First-principles data

Calculations on a single titanium adatom at a close-packed step of Al(100) with r²SCAN+rVV10 (remark: the adatom is metastable, as it's lower once it enters or rearranges the surface) yield a distance to the nearest Al atom (at the step's foot) of 2.68 Å and a magnitude of its Hirshfeld spin moment (at the step's foot) of 1.83 μB.
With RPBE, we obtain for a lone Nb adatom on the bare (010) face of NiSi (space group No. 62 in the Pnma setting, b shortest) (surface reaction allowed) (remark: the same calculation in r2SCAN+rVV10 missed its lab check; may include a change of the surface itself; it reacts with the surface, and a lower structure may well be missing; the thin slab distorts; the surface is metastable, as it has a lower form) a binding energy against the free atom (positive if bound) of 6.15 eV.